Calculations on an In atom (bonded to 5 O; 2.68 Å from the defect) at interstitial H (charge +1; as a hydroxyl; nearest metals In at 2.6 Å, In at 2.7 Å, In at 2.8 Å, In at 2.9 Å and In at 2.9 Å) in amorphous In2O3 with DFT (r2SCAN) (remark: such values missed their lab check, which had only other elements; a learned potential made the glass) yield a ¹¹⁵In nuclear quadrupole coupling constant (C_Q) of -120 MHz and an EFG tensor asymmetry of 0.16.
Calculations on an In atom (bonded to 6 O at 2.08 to 2.39 Å) in amorphous indium gallium zinc oxide with an atomic ratio of In:Ga:Zn = 1:4:1 (melt-quench model no. 8, without defects) with LAK on r2SCAN geometries (remark: such values missed their lab check, which had only other elements; a learned potential made the glass; the sign means little, as η is near 1) yield a ¹¹⁵In nuclear quadrupole coupling constant (C_Q) of -181 MHz.
Calculations on an In atom (bonded to 6 O at 2.10 to 2.52 Å) in amorphous In-Ga-Zn oxide (In:Ga:Zn = 3:2:1) (defect-free, quenched sample 7) with LAK on r2SCAN geometries (remark: such values missed their lab check, which had only other elements; a learned potential made the glass; the sign means little, as η is near 1) yield a ¹¹⁵In nuclear quadrupole coupling constant (C_Q) of -198 MHz.
With DFT (r2SCAN), we obtain for an In atom (bonded to 6 O; 2.61 Å from the defect) at interstitial H (charge +1; as a hydroxyl; nearest metals Ga at 2.3 Å, In at 2.6 Å, In at 2.7 Å, In at 2.9 Å and In at 2.9 Å) in amorphous indium gallium zinc oxide with an atomic ratio of In:Ga:Zn = 2:3:1 (remark: such values missed their lab check, which had only other elements; a learned potential made the glass; the sign means little, as η is near 1) a ¹¹⁵In nuclear quadrupole coupling constant (C_Q) of 130 MHz and an EFG tensor asymmetry of 0.95.
With LAK on r2SCAN geometries, we obtain for an In atom (bonded to 6 O at 2.11 to 2.47 Å) in amorphous In-Ga-O with In:Ga = 1:2 (melt-quench model no. 5, without defects) (remark: such values missed their lab check, which had only other elements; a learned potential made the glass) a ¹¹⁵In nuclear quadrupole coupling constant (C_Q) of 278 MHz.
With LAK on r2SCAN geometries, we obtain for an In atom (bonded to 6 O at 2.15 to 2.35 Å) in amorphous In-Zn-O with In:Zn = 2:1 (melt-quench model no. 5, without defects) (remark: such values missed their lab check, which had only other elements; a learned potential made the glass) a ¹¹⁵In nuclear quadrupole coupling constant (C_Q) of -187 MHz.
With r2SCAN with semicore states, we obtain for an In atom (bonded to 5 O at 2.06 to 2.15 Å) in amorphous In-Zn-O with In:Zn = 5:1 (melt-quench model no. 3, without defects) (remark: such values missed their lab check, which had only other elements; a learned potential made the glass) a ¹¹⁵In nuclear quadrupole coupling constant (C_Q) of 251 MHz.
Calculations on an In atom (bonded to 5 O at 2.07 to 2.22 Å) in amorphous indium gallium zinc oxide with an atomic ratio of In:Ga:Zn = 10:1:1 (melt-quench model no. 5, without defects) with r2SCAN with semicore states (remark: such values missed their lab check, which had only other elements; a learned potential made the glass) yield a ¹¹⁵In nuclear quadrupole coupling constant (C_Q) of 195 MHz.
Calculations on an In atom (bonded to 6 O; 3.62 Å from the defect) at an O vacancy (charge 0; the missing O was bonded to 1 In and 2 Ga; nearest metals In at 1.6 Å, Ga at 1.7 Å, Ga at 2.2 Å, Zn at 3.4 Å and Zn at 3.5 Å) in amorphous In-Ga-Zn oxide (In:Ga:Zn = 2:1:1) with LAK on r2SCAN geometries (remark: such values missed their lab check, which had only other elements; a learned potential made the glass) yield a ¹¹⁵In nuclear quadrupole coupling constant (C_Q) of -123 MHz.
With DFT (r2SCAN), we obtain for an In atom (bonded to 5 O; 3.22 Å from the defect) at an O vacancy (charge 0; the missing O was bonded to 3 In; nearest metals In at 1.7 Å, In at 2.0 Å, In at 2.2 Å, In at 3.2 Å and In at 3.3 Å) in amorphous In-Ga oxide (In:Ga = 2:1) (remark: such values missed their lab check, which had only other elements; a learned potential made the glass) a ¹¹⁵In nuclear quadrupole coupling constant (C_Q) of 403 MHz and an EFG tensor asymmetry of 0.04.
With r2SCAN with semicore states, we obtain for an In atom (bonded to 6 O at 2.07 to 2.33 Å) in amorphous In-Ga-O with In:Ga = 1:1 (melt-quench model no. 7, without defects) (remark: such values missed their lab check, which had only other elements; a learned potential made the glass) a ¹¹⁵In nuclear quadrupole coupling constant (C_Q) of 148 MHz.
Calculations on an In atom (bonded to 6 O; 2.73 Å from the defect) at interstitial H (charge +1; as a hydroxyl; nearest metals Ga at 2.2 Å, In at 2.6 Å, In at 2.6 Å, In at 2.7 Å and In at 2.7 Å) in amorphous In-Ga-O with In:Ga = 3:1 with HSE06 on r2SCAN geometries (remark: such values missed their lab check, which had only other elements; a learned potential made the glass) yield a ¹¹⁵In nuclear quadrupole coupling constant (C_Q) of -155 MHz.
With HSE06 on r2SCAN geometries, we obtain for an In atom (bonded to 6 O; to 5 O without the defect; 3.86 Å from the defect) at interstitial H (charge -1; as a hydroxyl; nearest metals Ga at 2.4 Å, Ga at 2.5 Å, In at 3.1 Å, Ga at 3.3 Å and Ga at 3.3 Å) in amorphous In-Ga-Zn oxide (In:Ga:Zn = 1:2:1) (remark: such values missed their lab check, which had only other elements; a learned potential made the glass; metals trap two of the electrons, and in HSE06 such forms are almost never as stable as charge +1; includes a lasting rearrangement of the glass) a ¹¹⁵In nuclear quadrupole coupling constant (C_Q) of -175 MHz.
Calculations on an In atom (with a share of the trapped electrons; neighbours O at 2.06, 2.21, 2.25 and 2.29 Å; nearest metal In at 2.87 Å; 1.88 Å from the defect) at an O vacancy (charge 0; the missing O was bonded to 3 In and 1 Zn; nearest metals In at 1.9 Å, In at 2.2 Å, Zn at 2.5 Å, In at 2.6 Å and Ga at 3.2 Å) in amorphous indium gallium zinc oxide with an atomic ratio of In:Ga:Zn = 4:1:1 with DFT (r2SCAN) (remark: such values missed their lab check, which had only other elements; a learned potential made the glass) yield a ¹¹⁵In nuclear quadrupole coupling constant (C_Q) of -283 MHz and an EFG tensor asymmetry of 0.45.
With DFT (r2SCAN), we obtain for an In atom (bonded to 6 O; to 5 O without the defect; 2.88 Å from the defect) at interstitial H (charge -1; as a hydroxyl; nearest metals Zn at 2.2 Å, Zn at 2.4 Å, In at 2.5 Å, Zn at 2.7 Å and In at 2.7 Å) in amorphous indium gallium zinc oxide with an atomic ratio of In:Ga:Zn = 5:1:6 (remark: such values missed their lab check, which had only other elements; a learned potential made the glass; it may ionize in a larger cell; metals trap two of the electrons, and in HSE06 such forms are almost never as stable as charge +1; the sign means little, as η is near 1) a ¹¹⁵In nuclear quadrupole coupling constant (C_Q) of 221 MHz and an EFG tensor asymmetry of 0.92.
Calculations on an In atom (bonded to 6 O; 3.97 Å from the defect) at an O vacancy holding one H (charge +1; as H on metal; the missing O was bonded to 2 In and 1 Ga; nearest metals In at 2.1 Å, In at 2.3 Å, Ga at 2.7 Å, Zn at 3.0 Å and Ga at 3.2 Å) in amorphous indium gallium zinc oxide with an atomic ratio of In:Ga:Zn = 2:1:3 with HSE06 on r2SCAN geometries (remark: such values missed their lab check, which had only other elements; a learned potential made the glass; includes a lasting rearrangement of the glass) yield a ¹¹⁵In nuclear quadrupole coupling constant (C_Q) of 378 MHz.